First-principles data

| Compound | Space group | System | Theory | Electron effective mass m* [m_e] |
|---|---|---|---|---|
| Cs6OCl4 | R-3c | - | r2SCAN | 0.42 |
| mercury zinc indium oxide HgZnIn<sub>4</sub>O<sub>8</sub> | F-43m, no. 216 | - | PBE | 0.11 |
| tungsten molybdenum sulfide WMoS<sub>4</sub> | P-6m2, no. 187 | +3% (0001) biaxial strain, out-of-plane dimension fixed | PBE+D3(BJ) | 0.61 |
| bismuth scandium aluminum oxide BiScAl<sub>2</sub>O<sub>6</sub> | I-42m, no. 121 | at p = 4 GPa | LDA | 0.28 |
| Li4AsH | I41/a | - | WC | 0.30 |
| barium titanium tin oxide Ba<sub>3</sub>Ti<sub>2</sub>SnO<sub>9</sub> | P4/mmm, no. 123 | at p = 12 GPa | PBEsol | 0.60 |
| Mg<sub>2</sub>Cl<sub>3</sub>Br | P3m1, no. 156 | - | LDA | 0.34 |
| As<sub>2</sub>O<sub>5</sub> (arsenic pentoxide) | Fdd2, no. 43 | - | PBEsol | 0.45 |